scalar-relativistic r2SCAN run on iodine–xenon neutral-atom pair in isolation, lowest electronic state found, head-on collision, by centre-of-mass energy (remark: not checked against measurements) finished: distance of closest approach (at 1000 eV) = 0.753 Å, distance of closest approach (at 3000 eV) = 0.538 Å
scalar-relativistic ωB97M-V run on niobium–cesium neutral-atom pair in isolation, lowest electronic state found, head-on collision, by centre-of-mass energy (remark: not checked against measurements) finished: distance of closest approach (at 1000 eV) = 0.712 Å, distance of closest approach (at 3000 eV) = 0.509 Å
scalar-relativistic r2SCAN run on carbon–magnesium neutral-atom pair in isolation, lowest electronic state found, head-on collision, by centre-of-mass energy (remark: not checked against measurements) finished: distance of closest approach (at 1 eV) = 1.542 Å, distance of closest approach (at 3 eV) = 1.443 Å, distance of closest approach (at 10 eV) = 1.230 Å, distance of closest approach (at 30 eV) = 0.933 Å, distance of closest approach (at 100 eV) = 0.644 Å, distance of closest approach (at 300 eV) = 0.4483 Å
scalar-relativistic r2SCAN run on tantalum–rhenium neutral-atom pair in isolation, lowest electronic state found, head-on collision, by centre-of-mass energy (remark: not checked against measurements; lacks spin-orbit coupling, which matters here) finished: distance of closest approach (at 1 eV) = 1.677 Å, distance of closest approach (at 3 eV) = 1.637 Å, distance of closest approach (at 10 eV) = 1.537 Å, distance of closest approach (at 30 eV) = 1.391 Å, distance of closest approach (at 100 eV) = 1.183 Å
scalar-relativistic LDA run on vanadium–bismuth neutral-atom pair in isolation, lowest electronic state found, head-on collision, by centre-of-mass energy (remark: not checked against measurements) finished: distance of closest approach (at 300 eV) = 0.897 Å, distance of closest approach (at 1000 eV) = 0.655 Å, distance of closest approach (at 3000 eV) = 0.470 Å
scalar-relativistic Hartree-Fock run on lithium–potassium neutral-atom pair in isolation, lowest electronic state found, head-on collision, by centre-of-mass energy (remark: not checked against measurements) finished: distance of closest approach (at 1000 eV) = 0.2443 Å, distance of closest approach (at 3000 eV) = 0.1284 Å
scalar-relativistic CCSD(T) run on cobalt–copper neutral-atom pair in isolation, lowest electronic state found, head-on collision, by centre-of-mass energy (remark: not checked against measurements) finished: distance of closest approach (at 1 eV) = 1.741 Å, distance of closest approach (at 3 eV) = 1.625 Å, distance of closest approach (at 30 eV) = 1.198 Å, distance of closest approach (at 1000 eV) = 0.527 Å, distance of closest approach (at 3000 eV) = 0.3772 Å
scalar-relativistic LDA run on helium–gallium neutral-atom pair in isolation, lowest electronic state found, head-on collision, by centre-of-mass energy (remark: not checked against measurements) finished: distance of closest approach (at 1 eV) = 1.627 Å, distance of closest approach (at 3 eV) = 1.339 Å, distance of closest approach (at 10 eV) = 1.047 Å, distance of closest approach (at 30 eV) = 0.810 Å, distance of closest approach (at 100 eV) = 0.566 Å, distance of closest approach (at 300 eV) = 0.3747 Å
scalar-relativistic CCSD(T) run on an isolated pair of neutral He and Ca atoms, lowest electronic state found, head-on collision, by centre-of-mass energy (remark: not checked against measurements) finished: distance of closest approach (at 1000 eV) = 0.2023 Å, distance of closest approach (at 3000 eV) = 0.1027 Å
scalar-relativistic PBE0 run on vanadium–gallium neutral-atom pair in isolation, lowest electronic state found, head-on collision, by centre-of-mass energy (remark: not checked against measurements) finished: distance of closest approach (at 1 eV) = 1.883 Å, distance of closest approach (at 3 eV) = 1.754 Å, distance of closest approach (at 10 eV) = 1.523 Å, distance of closest approach (at 30 eV) = 1.261 Å, distance of closest approach (at 100 eV) = 0.989 Å, distance of closest approach (at 300 eV) = 0.745 Å
scalar-relativistic Hartree-Fock run on an isolated pair of neutral C and Kr atoms, lowest electronic state found, head-on collision, by centre-of-mass energy (remark: not checked against measurements) finished: distance of closest approach (at 1 eV) = 2.098 Å, distance of closest approach (at 3 eV) = 1.708 Å, distance of closest approach (at 10 eV) = 1.358 Å, distance of closest approach (at 30 eV) = 1.100 Å, distance of closest approach (at 100 eV) = 0.836 Å, distance of closest approach (at 300 eV) = 0.594 Å
scalar-relativistic MP2 run on barium–rhenium neutral-atom pair in isolation, lowest electronic state found, head-on collision, by centre-of-mass energy (remark: not checked against measurements; lacks spin-orbit coupling, which matters here) finished: distance of closest approach (at 1 eV) = 2.042 Å, distance of closest approach (at 30 eV) = 1.525 Å, distance of closest approach (at 100 eV) = 1.263 Å
scalar-relativistic r2SCAN run on an isolated pair of neutral Na and Lu atoms, lowest electronic state found, head-on collision, by centre-of-mass energy (remark: not checked against measurements) finished: distance of closest approach (at 1 eV) = 2.304 Å, distance of closest approach (at 3 eV) = 1.955 Å, distance of closest approach (at 10 eV) = 1.587 Å, distance of closest approach (at 30 eV) = 1.284 Å, distance of closest approach (at 100 eV) = 0.974 Å, distance of closest approach (at 300 eV) = 0.731 Å
scalar-relativistic MP2 run on calcium–germanium neutral-atom pair in isolation, lowest electronic state found, head-on collision, by centre-of-mass energy (remark: not checked against measurements) finished: distance of closest approach (at 1 eV) = 2.142 Å, distance of closest approach (at 3 eV) = 1.950 Å, distance of closest approach (at 10 eV) = 1.595 Å, distance of closest approach (at 30 eV) = 1.307 Å, distance of closest approach (at 100 eV) = 1.015 Å, distance of closest approach (at 300 eV) = 0.752 Å
scalar-relativistic r2SCAN run on arsenic–silver neutral-atom pair in isolation, lowest electronic state found, head-on collision, by centre-of-mass energy (remark: not checked against measurements) finished: distance of closest approach (at 1000 eV) = 0.638 Å, distance of closest approach (at 3000 eV) = 0.4599 Å
scalar-relativistic PBE0 run on titanium–tungsten neutral-atom pair in isolation, lowest electronic state found, head-on collision, by centre-of-mass energy (remark: not checked against measurements; lacks spin-orbit coupling, which matters here) finished: distance of closest approach (at 1 eV) = 1.635 Å, distance of closest approach (at 3 eV) = 1.567 Å, distance of closest approach (at 10 eV) = 1.435 Å, distance of closest approach (at 30 eV) = 1.265 Å, distance of closest approach (at 100 eV) = 1.043 Å
scalar-relativistic MP2 run on hydrogen–aluminum neutral-atom pair in isolation, lowest electronic state found, head-on collision, by centre-of-mass energy (remark: not checked against measurements) finished: distance of closest approach (at 1 eV) = 1.079 Å, distance of closest approach (at 3 eV) = 1.001 Å, distance of closest approach (at 10 eV) = 0.839 Å, distance of closest approach (at 30 eV) = 0.622 Å, distance of closest approach (at 100 eV) = 0.3641 Å, distance of closest approach (at 300 eV) = 0.212 Å
scalar-relativistic r2SCAN run on beryllium–germanium neutral-atom pair in isolation, lowest electronic state found, head-on collision, by centre-of-mass energy (remark: not checked against measurements) finished: distance of closest approach (at 1000 eV) = 0.3066 Å, distance of closest approach (at 3000 eV) = 0.1855 Å
scalar-relativistic ωB97M-V run on fluorine–chlorine neutral-atom pair in isolation, lowest electronic state found, head-on collision, by centre-of-mass energy (remark: not checked against measurements) finished: distance of closest approach (at 1000 eV) = 0.3509 Å, distance of closest approach (at 3000 eV) = 0.2154 Å
scalar-relativistic r2SCAN run on an isolated pair of neutral Al and Fe atoms, lowest electronic state found, head-on collision, by centre-of-mass energy (remark: not checked against measurements) finished: distance of closest approach (at 1 eV) = 1.721 Å, distance of closest approach (at 3 eV) = 1.593 Å, distance of closest approach (at 10 eV) = 1.368 Å, distance of closest approach (at 30 eV) = 1.132 Å, distance of closest approach (at 100 eV) = 0.883 Å, distance of closest approach (at 300 eV) = 0.658 Å
scalar-relativistic MP2 run on argon–germanium neutral-atom pair in isolation, lowest electronic state found, head-on collision, by centre-of-mass energy (remark: not checked against measurements) finished: distance of closest approach (at 1000 eV) = 0.519 Å
scalar-relativistic Hartree-Fock run on gallium–indium neutral-atom pair in isolation, lowest electronic state found, head-on collision, by centre-of-mass energy (remark: not checked against measurements) finished: distance of closest approach (at 1000 eV) = 0.634 Å, distance of closest approach (at 3000 eV) = 0.4574 Å
scalar-relativistic Hartree-Fock run on an isolated pair of neutral Mn and Ag atoms, lowest electronic state found, head-on collision, by centre-of-mass energy (remark: not checked against measurements) finished: distance of closest approach (at 1000 eV) = 0.605 Å, distance of closest approach (at 3000 eV) = 0.426 Å
scalar-relativistic LDA run on tin–tantalum neutral-atom pair in isolation, lowest electronic state found, head-on collision, by centre-of-mass energy (remark: not checked against measurements) finished: distance of closest approach (at 300 eV) = 0.979 Å, distance of closest approach (at 1000 eV) = 0.736 Å, distance of closest approach (at 3000 eV) = 0.543 Å